Simulation summary

| compound | symmetry | functional | result |
|---|---|---|---|
| Ba1 O12 Sr3 Zr4 | Pm | r2SCAN | bulk-to-shear modulus ratio 1.83; compressional wave velocity 6.98 km/s; shear wave velocity 3.93 km/s; average elastic wave velocity v_m 4.37 km/s; Debye temperature θ_D 538 K; minimum lattice thermal conductivity 1.4 W m⁻¹ K⁻¹ |
| Co4 Zn8 Zr1 | I4/mmm | r2SCAN | reflectance (λ = 450 nm) 52 %; reflectance (λ = 550 nm) 51 %; reflectance (λ = 633 nm) 56 %; reflectance (λ = 650 nm) 57 % |
| In1 Mo1 O6 Sr2 | I4/mmm | HSE06 | theoretical minimum direct band gap 1.66 eV |
| In1 Sc1 Se3 | Cmc21 | r2SCAN+rVV10 | principal EFG component V_zz at the Sc site 0.50 ×10²¹ V/m²; electric field gradient asymmetry η at the scandium nucleus 0.67; unsigned quadrupole coupling constant (QCC) of Sc 2.66 MHz; position of the highest-frequency peak in the scandium NQR spectrum 0.544 MHz; principal EFG component V_zz at the In site 14.1 ×10²¹ V/m²; electric field gradient asymmetry η at the indium nucleus 0.22 |